Simulation summary

1. ZrF₂* ⟶ ZrF* + F* on the Si-terminated ZrSi₂(021) surface (c < a < b): optB88-vdW//rev-vdW-DF2 (remark: the same calculation in rev-vdW-DF2 missed its lab check) activation energy from the adsorbed reactant 0.82 eV
2. fluorinated wurtzite ZnO(10-10), with 11.9 F per nm², ligand transfer F* + SnCl2 → Cl* + SnFCl, which hands Cl to a top Zn atom (originally bonded to 4 F and 1 O), 1.34 nm² cell: r2SCAN+rVV10 (remark: not checked against measurements; the surface is metastable, as it has a lower form) energy of the most stable bound state found, relative to the separated reactants -2.14 eV, ΔE from the most strongly bound state found to the isolated products 1.81 eV
3. TiAl₃ in No. 139, isolated [110] nanowire with a diameter of 0.47 nm, made, D0₂₂ phase, 6 atoms per 1D cell, Al₄Ti₂, 300 K, j ∥ wire axis: r2SCAN (remark: not checked against measurements; partly reconstructed from the ideal cut; magnetic here, unlike the bulk, perhaps spuriously; another spin state competes; gapped, so only thermal carriers conduct and the value is very unsure) ballistic conductance Gb 0.0040 G₀, ballistic Landauer conductance per cross-sectional area G/A 0.0018 ×10¹⁵ S/m², ballistic conductance per unit area relative to bulk 0.0036, bulk-normalized conductivity (CRTA, same τ as bulk) 0.0010
4. one magnesium atom incorporated on the silicon sublattice of ScSi at 5.4 Å below the scandium-terminated (010) face, axes c < a < b: r2SCAN+rVV10 on rescaled rev-vdW-DF2 geometries (remark: the same calculation in rev-vdW-DF2 missed its lab check on pure metals) substitution energy of Mg for Si relative to bulk Mg and bulk Si 2.48 eV
5. alpha-quartz SiO₂, Ga_Si-Ge_Si complex, charge +1, spin 1, about C1 symmetry, nucleus: Ga with 4 O at 1.73 to 1.95 Å, part of the defect, 1.95 Å from the atom with the most spin: HSE06 (remark: the isotropic part lacks core polarization) gallium-69 hyperfine parameter along the principal axis of weakest coupling -69.0 MHz, intermediate-magnitude principal value of the ⁶⁹Ga hyperfine tensor -71.6 MHz, principal value of A(⁶⁹Ga) with the greatest magnitude -73.5 MHz
6. SnCu₃ in No. 59, Strukturbericht D0_a, b < c < a setting, shearing along [001] on (010), other stresses held at zero: r2SCAN volume strain εV under 1.4% applied shear strain 0.0 %, volume strain εV under 3.5% applied shear strain 0.0 %, volume strain εV under 7% applied shear strain 0.1 %, volume strain εV under 8.8% applied shear strain 0.2 %, volume strain εV under 10.5% applied shear strain 0.3 %, volume strain εV under 12.2% applied shear strain 0.4 %
7. gas-phase proton-transfer reaction Sn(NH₂)Cl₃ + NH₃ → Sn(NH₂)₂Cl₂ + HCl: PBE0-D3(BJ)//ωB97X-D3(BJ) enthalpy change of the reaction at 298 K 70.1 kJ/mol
8. Mg/Mo co-doped zinc-blende AlN (37.5% Mg and 12.5% Mo, as fractions of cation sites), zero pressure, one Al₂₄Mg₁₈Mo₆N₄₈ SQS: r2SCAN (remark: the same calculation in HSE06 missed its lab check) calculated band gap Eg (counting any defect levels) 0.59 eV
9. V_SiH_4 complex near the SiO₂/Si(001) interface (model 2), 2.7 angstroms inside the silicon from interface 1: r2SCAN (remark: one site in one model; includes a wider rearrangement of the stack; not checked against measurements) binding energy against dissociation into 4 free H atoms (positive = bound), with charge 0 conserved 11.11 eV, binding energy relative to 4 free H atoms (positive if bound), Fermi level at the VBM of Si 11.11 eV, binding energy relative to 4 atomic H (positive if bound), Fermi level at the center of the Si bandgap 11.10 eV, energy gained on binding 4 isolated hydrogen atoms, Fermi level at the CBM of Si 10.72 eV
10. OH- and H-passivated Ge(100)-2×1 (one of each per dimer, OH lining one side of the row and H the other), Si atom (in Cl5Si2; bonded to 2 Cl and Si, and to O of the surface) of the adsorbed product of the step O-H* + Si2Cl6 → O-Si(SiCl3)Cl2* + HCl (SiCl3 = trichlorosilyl), adsorption density 0.78 nm⁻²: r2SCAN ΔSCF on r2SCAN+rVV10 geometries (remark: its lab check passed, but had no case like this; the product may have lower forms) binding energy Eb of the silicon 2p3/2 level with respect to the vacuum level of the surface without adsorbates (calibrated to one measured line) 107.26 eV
11. the reaction SiH3CH3* → SiH2CH3* + H* on Si-terminated MnP-type RhSi(011) (axes b < a < c) precovered with 20.2 Rh per nm², 1.58 nm² cell: harmonic transition-state theory on optB88-vdW//rev-vdW-DF2 (remark: the same calculation in rev-vdW-DF2 missed its lab check on clean surfaces' barriers; the saddle has no imaginary mode on a rigid slab; the saddle is mainly another motion than the bond's breaking; further bonds break past the saddle) log10(k_rev/s⁻¹) at 300 °C, per site at unit coverages -4.5, log10 of the fraction of gas-phase collisions with the surface that lead to reaction at 300 °C 0.0
12. amorphous indium gallium zinc oxide with an atomic ratio of In:Ga:Zn = 1:3:6, O atom (bonded to 1 Ga and 2 Zn; 3.99 Å from the defect) at an O vacancy holding two H (charge 0; as two H on metals; the missing O was bonded to 1 Ga and 3 Zn; nearest metals Ga at 1.6 Å, Zn at 2.1 Å, Zn at 2.2 Å, Zn at 2.7 Å and Zn at 3.4 Å): LAK on r2SCAN geometries (remark: such values missed their lab check; a learned potential made the glass) NQCC C_Q for ¹⁷O 5.44 MHz